[HSE06-D3(BJ)//r2SCAN+rVV10] chlorine-terminated Ge(110) surface, reaction AsH3(g) + Cl* → AsH2* + HCl(g) (exchange with a surface group; the two bonds swap partners) at a surface Ge atom, 1.36 nm² cell (remark: not checked against measurements; includes the strain of a crowded layer): E_a from the adsorbed state = 2.02 eV, transition-state energy relative to the separated reactants = 1.82 eV, energy barrier of the reverse surface reaction, from adsorbed products = 2.28 eV, max(E_j − E_i) over all states i and later states j of the reaction path, including the desorbed state = 2.02 eV
[HSE06-D3(BJ)//r2SCAN+rVV10 with a CCSD(T) cluster correction] (2×1)-reconstructed Si(100) surface with each dimer atom capped by a single Br, etch step (*Si)2(*SiBr)SiBr + H2O(g) → (*Si)2(*SiBr)Si(OH) + HBr(g) (H2O replacing Br), 1.18 nm² cell (remark: r2SCAN+rVV10 missed its lab check on barriers; a higher saddle may lie on the way; the saddle covers only a later part of the step; the saddle may be that of another motion): E_a (from the adsorbed state) = 0.85 eV, transition-state energy relative to the separated reactants = 0.62 eV, max(E_later − E_earlier) over all pairs of states on the reaction pathway, desorption included = 0.85 eV
[HSE06-D3(BJ)//r2SCAN+rVV10 with a CCSD(T) cluster correction] α-cristobalite SiO2(101) with 4.9 single silanols per nm², reaction O-SiH2I* + N2O → O-SiHI(OH)* + N2 (oxidant's insertion; following O-H* + SiH2I2 → O-SiH2I* + HI; the grafted Si is bonded to one O of the surface), 1.63 nm² cell (remark: not checked against measurements): activation energy E_a measured from the adsorbed state = 2.04 eV, transition-state energy relative to the separated reactants = 1.74 eV, reverse energy barrier from the product state before desorption = 6.59 eV, overall barrier E_b (biggest climb from any state to a downstream state, up to and including desorption) = 2.04 eV
[HSE06-D3(BJ)//r2SCAN+rVV10 with a ωB97M-V cluster correction] β-Si3N4(0001) with NH2 at 6.0 × 10¹⁴ cm⁻² and NH at 6.0 × 10¹⁴ cm⁻², reaction N-SiI3* + NH3 → N-SiI2(NH2)* + HI (co-reactant's ligand exchange; following N-H* + SiI4 → N-SiI3* + HI; the grafted Si is bonded to one NH of the surface), 1.50 nm² cell (remark: r2SCAN+rVV10 missed its lab check on barriers): activation energy E_a measured from the adsorbed state = 0.56 eV, transition-state energy relative to the separated reactants = 0.15 eV, reverse barrier from an intermediate = 0.87 eV, overall barrier E_b (biggest climb from any state to a downstream state, up to and including desorption) = 0.88 eV
[HSE06-D3(BJ)//r2SCAN+rVV10] H-terminated Si0.5Ge0.5(100)-(2×1) with one H per dimer atom, etch step (*Si)GeH3 → *SiH + GeH2(g) (GeH2 leaving; once the site has reacted with 2 H2), at the Ge that starts bonded to H at 1.53, H at 1.53, H at 1.54 and Si at 2.40 Å, whose 1.53 Å bond breaks, whose 2.40 Å bond breaks, 1.22 nm² cell (remark: r2SCAN+rVV10 missed its lab check on barriers; a lower path may exist; one random arrangement of the alloy; the products lie above the transition state; the saddle covers only part of the step): activation energy E_a = 1.47 eV, max(E_later − E_earlier) over all pairs of states on the reaction pathway, desorption included = 2.09 eV
[rev-vdW-DF2//r2SCAN+rVV10] hydroxylated α-Al2O3(0001), with 15.3 bridging OH per nm², reaction O-Zr(NMe2)3* + H2O → O-Zr(NMe2)2(OH)* + HNMe2 (co-reactant's ligand exchange; following O-H* + Zr(NMe2)4 → O-Zr(NMe2)3* + HNMe2; the grafted Zr is bonded to one O and two OH of the surface), 1.37 nm² cell (remark: r2SCAN+rVV10 missed its lab check on barriers; a lower path may exist): activation energy from an intermediate = 0.50 eV, transition-state energy relative to the separated reactants = -0.37 eV, reverse barrier from an intermediate = 0.58 eV, overall barrier E_b (biggest climb from any state to a downstream state, up to and including desorption) = 0.50 eV
[HSE06-D3(BJ)//r2SCAN+rVV10] amorphous Ta2O5 with 4.7×10¹⁴ OH/cm², reaction O-Ti(NMe2)3* + H2O → O-Ti(NMe2)2(OH)* + HNMe2 (co-reactant's ligand exchange; following O-H* + Ti(NMe2)4 → O-Ti(NMe2)3* + HNMe2; the grafted Ti is bonded to two O and one OH of the surface), 1.27 nm² cell (remark: r2SCAN+rVV10 missed its lab check on barriers; a barrierless path may exist; a higher saddle may lie on the way; a lower path may exist; one patch of a glass that a learned potential made; other bonds change too): E_a from the adsorbed state = 0.40 eV, transition-state energy relative to the separated reactants = -0.43 eV, energy barrier of the reverse surface reaction, from adsorbed products = 0.61 eV
[r2SCAN+rVV10] GaN(10-10) surface with one terminal Ga-F bond per top-layer Ga and one terminal N-H bond per top-layer N, etch step *GaF + *NH + HF(g) + HF(g) → *GaF-F + *NH-H + HF(g) (HF splitting its H-F bond over GaF and NH, with a second HF as the proton's relay), 0.99 nm² cell (remark: not checked against measurements; a higher saddle may lie on the way; a lower path may exist; the saddle covers only a later part of the step): E_a (from the adsorbed state) = 2.15 eV, transition-state energy relative to the separated reactants = 0.90 eV
[r2SCAN+rVV10] bare GaP(110) surface, etch step (*P)2(*PF)GaF → the surface without it + GaF(g) (GaF leaving; once the site has reacted with 1 F2), 1.25 nm² cell (remark: not checked against measurements; a spin crossing wasn't calculated; a structure isn't fully relaxed; it's only for a move to another site; its electronic state is in doubt; the saddle may be that of another motion): reaction barrier = 3.13 eV, transition-state energy relative to the adsorbed products = 1.18 eV
[rev-vdW-DF2//r2SCAN+rVV10] H-covered AlN(000-1) surface, reaction GaCH3(g) + H* → GaH(CH3)* (insertion in a surface bond) at a surface N atom, H on three top atoms in four, 1.00 nm² cell (remark: not checked against measurements): E_a from the adsorbed state = 1.07 eV, transition-state energy relative to the separated reactants = -0.01 eV, reverse barrier height E_b,rev = 1.21 eV
[ωB97M-V//r2SCAN+rVV10] clean InN(11-20), reaction H2O(g) → OH* + H* (dissociative adsorption; OH goes to the In atom and H to the N atom) at two bonded surface atoms (bare In and bare N), 1.40 nm² cell (remark: r2SCAN+rVV10 missed its lab check on barriers; a higher saddle may lie on the way): E_a from the adsorbed state = 1.00 eV, transition-state energy relative to the separated reactants = -0.41 eV, reverse barrier height E_b,rev = 1.28 eV
[ωB97M-V//r2SCAN+rVV10] hydroxylated rutile SnO2(110), with 4.7 terminal OH and 4.7 bridging OH per nm², reaction OH* + AcOH → OAc* + H2O (surface group's replacement), 1.29 nm² cell (remark: not checked against measurements; sensitive to the slab's thickness): E_a from the adsorbed state = 1.06 eV, transition-state energy relative to the separated reactants = 0.35 eV, energy barrier of the reverse surface reaction, from adsorbed products = 0.79 eV